Computed values

r²SCAN+rVV10 predicts that one Kr atom in non-crystalline Ta2O5 (static structure, most stable location in one simulation box, center-to-nearest-atom distance in undisturbed glass: 3.22 Å, shortest contact: Kr···O 3.25 Å) (remark: a learned potential made the glass) has a krypton partial charge from Bader analysis of 0.02 e, a Δr_max of the host atoms of 0.04 Å and a glass strain energy of 0.01 eV. r²SCAN+rVV10 gives one Kr atom in amorphous Zr2Al2O7 (at one cell's bottleneck, centred 0.98 Å from the nearest atom of the undisturbed glass, closest contact Kr to O 2.47 Å, at the transition state) (remark: a learned potential made the glass; bonds of the glass change; what the saddle joins is unconfirmed; the barrier is only a lower bound for its path; a lower path may be missing) a krypton partial charge from Bader analysis of 0.04 e, a Δr_max of the host atoms of 2.47 Å and a glass strain energy of 3.73 eV.